Task: estimate the DFT-HSE06 result for Ba6ZrSe6S2 [I4/mmm, No. 139].
Answer: calculated band gap 2.8 eV

Task: estimate the OFR2 result for ordered Mg0.5Cd0.25Zn0.25Se0.25S0.75 [Pm, No. 6].
Answer: calculated band gap 2.1 eV

Task: estimate the DFT-r2SCAN result for Pb4Zn2S3Se3 [C2/m].
Answer: calculated band gap 0.2 eV

Task: estimate the sX-LDA result for Zn2HgAsI3 [Pm].
Answer: calculated band gap 1.3 eV

Task: estimate the r2SCAN+SOC result for Nb8Ag3Pd [C2/m, No. 12].
Answer: calculated band gap 0.0 eV

Task: estimate the WC result for TiNbMoCu [F-43m, No. 216] (under biaxial strain of +1% in the (001) plane).
Answer: calculated band gap 0.0 eV

Q: What does HSEsol give for Sr2GaSi [Amm2, No. 38]?
A: The calculated band gap is 0.0 eV.

Task: estimate the DFT-HSE06 result for HfTaNb7 [Cm, No. 8].
Answer: calculated band gap 0.0 eV